Computed values

- reaction Pt(CH3)3(Cp)* → Pt(CH2)(CH3)2(Cp)* + H* on Si-terminated PtSi(011) (axes b < a < c) precovered with 3.8 N(CH3)2 per nm², supercell area of 1.58 nm²: harmonic transition-state theory on optB88-vdW//rev-vdW-DF2 (remark: the same calculation in rev-vdW-DF2 missed its lab check on clean surfaces' barriers; may be too fast, as any rise to the separated fragments isn't counted) log₁₀ of the forward rate constant k$_{f}$ (s⁻¹) at 200 °C -3.6, log₁₀ of the forward rate constant k$_{f}$ (s⁻¹) at 300 °C -0.8, log₁₀ of the forward rate constant k$_{f}$ (s⁻¹) at 400 °C 1.1, log10 of the reactive uptake coefficient at 300 °C, excluding site blocking by the layer -13.1
- 6-coordinate surface site on α-AlF$_{3}$(01-12), reaction AlCl3* → Al vacancy + AlCl3(g) at a top Al atom (originally bonded to 6 F), 1.92 nm² supercell: RPBE//r2SCAN+rVV10 (remark: not checked against measurements; a state may be metastable) energy change on desorption of the etch product 1.31 eV